Q: What does r²SCAN+U give for Ba2NiRhO6 (Fm-3m)?
A: The electron density of states mass is 10 m_e, the effective density of conduction states at 300 K is 8.3e+20 per cm³, the distance to the next conduction band of its spin is 0.00 eV, the hole mass is 2.3 m_e, the hole density of states mass is 3.0 m_e and the effective density of valence states at 300 K is 1.3e+20 per cm³.

Task: estimate the r²SCAN with spin–orbit coupling result for SrHgRe2O8 (C2/m).
Answer: valence spin splitting 0.00 meV, valence spin splitting coefficient α 0.00 eV Å, conduction spin splitting 0.00 meV and conduction spin splitting coefficient α 0.00 eV Å